First-principles data

compound; system; theory; remark; result
amorphous Si3N4 surface terminated with 4.3 NH2 and 4.3 NH per nm²; "etch step (*N)SiF3 + HF(g) → *NH + SiF4(g) (HF breaking the last Si-N back bond; once the site has reacted with 2 HF), initial d(Si-F) = 1.58, 1.58, 1.58 Å and d(Si-N) = 1.67 Å at the reacting Si, 1.67 Å bond broken, cell area 1.16 nm²"; r2SCAN+rVV10; "this method missed its lab check on barriers; a higher saddle may lie on the way; its edge-sharing tetrahedra may be unusually reactive; one patch of a glass that a learned potential made; one site of one small amorphous model; the surface is metastable, as it has a lower form"; "intrinsic activation barrier (referenced to the adsorbed reactants) 1.33 eV; transition-state energy relative to the separated reactants 0.48 eV; backward activation energy Ea,b (adsorbed products as reference) 1.00 eV"
amorphous SiO2 with 4.1 OH per nm²; "reaction O-H* + O-GeCl3* → (O)2GeCl2* + HCl (later ligand exchange; following O-H* + GeCl4 → O-GeCl3* + HCl; the grafted Ge is bonded to one O of the surface), 1.45 nm² cell"; HSE06-D3(BJ)//r2SCAN+rVV10; "r2SCAN+rVV10 missed its lab check on barriers; a higher saddle may lie on the way; one patch of a glass that a learned potential made"; "activation energy barrier (Ea) 1.33 eV; energy barrier of the reverse surface reaction, from adsorbed products 0.90 eV"
bare Si(111), with adatoms and rest atoms (2×2); etch step SF4(g) → F (on 1 Si) + SF3 (on 1 Si) (SF4 breaking its S-F bond), 1.54 nm² cell; r2SCAN+rVV10; not checked against measurements; "ΔE‡ relative to the adsorbed state 0.17 eV; transition-state energy relative to the separated reactants -0.48 eV; reverse barrier 3.39 eV"
otherwise H-covered Ge(001)-2×1; "reaction C3H7* → H* + C3H6(g) (β-hydride elimination; the group's β H atom goes to the Ge atom that bore the alkyl) at the two atoms of one dimer (Ge-C3H7 and Ge-H), 2.56 nm² cell"; rev-vdW-DF2//r2SCAN+rVV10; not checked against measurements; "activation energy barrier (Ea) 2.90 eV; energy barrier of the reverse surface reaction, from adsorbed products 1.75 eV"